Computed values

The reaction SiCl4(g) → SiCl3* + Cl* (dissociative adsorption) at the two atoms of one dimer (bare Si and bare Si) on 2×1-reconstructed Si(001), otherwise H-terminated (2.36 nm² supercell) was studied in HSE06-D3(BJ)//r2SCAN+rVV10 (remark: r2SCAN+rVV10 missed its lab check on barriers), where its Ea (relative to the adsorbed state) equals 0.30 eV, its ΔETS with reactants at infinite separation as reference equals -0.25 eV, its reverse barrier equals 2.61 eV and its max(Ej − Ei) over all states i and later states j of the reaction path equals 0.30 eV. The reaction Si (second layer) + Ge (top layer) → Si (top layer) + Ge (second layer) (direct exchange between the top two layers; the two bonded atoms swap places directly, with no adatom or vacancy to help) on clean Ge(001)-2×1 (2.56 nm² cell) was studied in rev-vdW-DF2//r2SCAN+rVV10 (remark: not checked against measurements), where its Ea equals 1.41 eV and its reverse barrier equals 1.07 eV. The reaction [C2H5O]* + MoF6 → F* + [C2H5O]MoF5 at a full inhibitor layer of ethanol (bound by EtOH → C2H5O* + ½ H2; 6.7 per nm²) on bare TiN(100) (1.78 nm² cell) was studied in optB88-vdW//r2SCAN+rVV10 (remark: not checked against measurements; from a constrained structure, not a true saddle; its electronic state is in doubt; the adsorbed precursor is ionized, so this holds only at about one per cell), where its activation energy Ea referenced to the adsorbed state equals 1.50 eV. The reaction O-H* + MoO2Cl2 → O-MoO2Cl* + HCl (first ligand exchange) on hydroxylated ZrO₂ (monoclinic) (-111), 4.5 bridging OH/nm^2 (1.33 nm² supercell) was studied in ωB97M-V//r2SCAN+rVV10 (remark: r2SCAN+rVV10 missed its lab check on barriers), where its Ea (relative to the adsorbed state) equals 0.89 eV, its ΔETS with reactants at infinite separation as reference equals -1.83 eV, its reverse activation barrier measured from the adsorbed final state equals 0.45 eV and its overall barrier height, largest energy difference between any state and a later, higher one, counting desorption equals 0.89 eV. The reaction O-ZrCl3* + NH3 → O-ZrCl2(NH2)* + HCl (co-reactant's ligand exchange; following O-H* + ZrCl4 → O-ZrCl3* + HCl; the grafted Zr is bonded to one O and one OH of the surface) on hydroxylated (101) surface of α-cristobalite SiO₂, 4.9 OH nm⁻², all single silanols (1.63 nm² supercell) was studied in HSE06-D3(BJ)//r2SCAN+rVV10 (remark: r2SCAN+rVV10 missed its lab check on barriers), where its Ea (relative to the adsorbed state) equals 1.84 eV, its ΔETS with reactants at infinite separation as reference equals 0.66 eV, its reverse activation barrier measured from the adsorbed final state equals 0.01 eV and its overall barrier height, largest energy difference between any state and a later, higher one, counting desorption equals 2.13 eV. The reaction O-H* + HfCpCl3 → O-HfCl3* + CpH (HfCpCl3 = trichloro(cyclopentadienyl)hafnium) on a-Al₂O₃ (7.2 OH/nm²) (surface cell area 1.11 nm²) was studied in ωB97M-V//r2SCAN+rVV10 (remark: r2SCAN+rVV10 missed its lab check on barriers; a higher saddle may lie on the way; includes a surface proton's move; one patch of a glass that a learned potential made; other bonds change too; the slab has a lower form), where its activation energy Ea referenced to the adsorbed state equals 1.46 eV. The reaction O-H* + RuO4 → O-RuO3(OH)* on a-Ta₂O₅ (4.7 OH/nm²) (surface cell area 1.27 nm²) was studied in r2SCAN+rVV10 (remark: this method missed its lab check on barriers; a lower path may exist; one patch of a glass that a learned potential made; the slab has a lower form), where its activation energy Ea referenced to the adsorbed state equals 1.48 eV and its ΔE‡ relative to the separated reactants equals 0.72 eV. Within r2SCAN+rVV10, the reaction BH2* → BH* + H* (decomposition of an adsorbed fragment; the group's H moves to a surface Ge atom that is three or more bonds from its site, and its B atom bonds to a surface Ge atom that is two bonds from its site) at the two atoms of one dimer (Ge-BH2 and Ge-H) on otherwise clean Ge(001)-2×1, strained by −1.5% in its plane (2.48 nm² cell) (remark: this method missed its lab check on barriers; a state with two lone dangling bonds may have a lower, spin-polarized form; the surface rearranged as it relaxed) is found to have an Ea of 1.91 eV and a reverse barrier of 1.45 eV. Within HSE06-D3(BJ)//r2SCAN+rVV10, the reaction Mo(CO)6 → Mo(CO)5* + CO on amorphous Si3N4 with 4.3 NH2 and 4.3 NH per nm² (1.16 nm² cell) (remark: r2SCAN+rVV10 missed its lab check on barriers; its edge-sharing tetrahedra may be unusually reactive; one patch of a glass that a learned potential made; the slab has a lower form) is found to have an activation energy Ea referenced to the adsorbed state of 1.16 eV and a ΔE‡ relative to the separated reactants of 0.49 eV. Within r2SCAN+rVV10, the reaction SiMe2(NMe2)2 → C6H17N2Si* + H* (by C-H scission; SiMe2(NMe2)2 = bis(dimethylamino)dimethylsilane) on bare W(110) (1.13 nm² cell) (remark: this method missed its lab check on barriers) is found to have an activation energy Ea referenced to the adsorbed state of 0.21 eV and a ΔE‡ relative to the separated reactants of -1.74 eV. Within r2SCAN+rVV10, the ligand transfer F* + Si(CH3)4 → CH3* + SiF(CH3)3, which hands CH3 to a top Hf atom (originally bonded to 6 F) on (100) HfF₄ (1.52 nm² supercell) (remark: this method missed its lab check on barriers) is found to have an activation energy Ea, referenced to the adsorbed state of 1.42 eV, a saddle-point energy relative to the separated reactants of 0.83 eV, a reverse reaction barrier with the products still adsorbed of 1.19 eV and a maximum energy climb along the path through desorption, from any state to a later one of 1.42 eV. The etch step *RuO3 + *F → RuO3F(g) (the Ru is an adatom, and takes F from the terrace) on Ru(0001) with its terrace covered by 4.0 F per nm² (1.01 nm² supercell) was studied in RPBE//r2SCAN+rVV10 (remark: not checked against measurements; a higher saddle may lie on the way; a lower path may exist; other bonds change too; the path was followed in a higher electronic state), where its Ea equals 0.60 eV and its reverse reaction barrier with the products still adsorbed equals 0.23 eV. Within HSE06-D3(BJ)//r2SCAN+rVV10, the reaction B(CH3)3(g) → B(CH3)2* + CH3* (dissociative adsorption; B(CH3)2 goes to the C atom and CH3 to the Si atom) at an atom of a step's edge and a top atom bonded to it (bare C and bare Si) on 4H-SiC(0001) with bilayer-height steps and H termination away from the reaction site (2.62 nm² supercell) (remark: r2SCAN+rVV10 missed its lab check on barriers) is found to have an Ea (relative to the adsorbed state) of 0.04 eV, a ΔETS with reactants at infinite separation as reference of -0.53 eV, a reverse barrier of 2.12 eV and a max(Ej − Ei) over all states i and later states j of the reaction path of 0.04 eV. Within rev-vdW-DF2//r2SCAN+rVV10, the reaction CH3(g) + H* → CH4(g) (abstraction by a radical) at a surface C atom on H-covered diamond(111) (0.88 nm² supercell) (remark: r2SCAN+rVV10 missed its lab check on barriers) is found to have an Ea (relative to the adsorbed state) of 0.23 eV, a ΔETS with reactants at infinite separation as reference of 0.11 eV, a reverse activation barrier measured from the adsorbed final state of 0.59 eV and an overall barrier height, largest energy difference between any state and a later, higher one, counting desorption of 0.23 eV. The reaction Hf(NEtMe)4 → C12H31HfN4* + H* (by C-H scission; Hf(NEtMe)4 = tetrakis(ethylmethylamido)hafnium) on clean Cu(111) surface (surface cell area 1.48 nm²) was studied in rev-vdW-DF2//r2SCAN+rVV10 (remark: r2SCAN+rVV10 missed its lab check on barriers), where its activation energy Ea referenced to the adsorbed state equals 0.56 eV and its ΔE‡ relative to the separated reactants equals -0.76 eV. The reaction MoF6 → MoF4* + F* + F* (in which further bonds part too) on clean Mo(110) surface (surface cell area 1.12 nm²) was studied in rev-vdW-DF2//r2SCAN+rVV10 (remark: r2SCAN+rVV10 missed its lab check on barriers), where its activation energy Ea referenced to the adsorbed state equals 0.04 eV and its ΔE‡ relative to the separated reactants equals -2.55 eV. Within r2SCAN+rVV10, the reaction HfCl4 → HfCl3* + Cl* (dissociative adsorption) on clean anatase TiO₂(101) surface (1.16 nm² supercell) (remark: this method missed its lab check on barriers; a higher saddle may lie on the way) is found to have an Ea (relative to the adsorbed state) of 1.01 eV, a ΔETS with reactants at infinite separation as reference of -1.63 eV and a reverse barrier of 0.29 eV. Within r2SCAN+rVV10, the etch step *IrBr + *Br → IrBr2(g) (the Ir is an adatom, and takes Br from the terrace) on Ir(111) with 1.0 Br per nm² on its terrace (1.02 nm² cell) (remark: not checked against measurements; the saddle may be that of another motion) is found to have an Ea of 0.32 eV and a reverse reaction barrier with the products still adsorbed of 0.09 eV. The reaction CH3* + H* → CH4(g) (recombinative desorption) at two bonded surface atoms (Ga-CH3 and N-H) on otherwise clean GaN(10-10) (1.32 nm² cell) was studied in ωB97M-V//r2SCAN+rVV10 (remark: r2SCAN+rVV10 missed its lab check on barriers), where its Ea equals 2.61 eV and its reverse activation barrier measured from the adsorbed final state equals 1.14 eV.